Calculated properties

Crystal; Symmetry; System; Functional; Result
H2 I1 Rb1 Se1; Pmma; S_I, 1 of 8 replaced; r2SCAN; "lattice parameter a 10.06 Å; lattice parameter b 5.357 Å; cell length c 6.032 Å; average distance from the dopant site to its 2 nearest neighbors 1.373 Å; relative variation of the volume per atom -3.773 %"
Co1 Mn2 O6; P-31m; -; r²SCAN+D3(BJ); "lattice parameter a 4.900 Å; density 4.707 g/cm3; average nearest-neighbour interatomic distance 1.880 Å; average layer-to-layer distance 4.492 Å"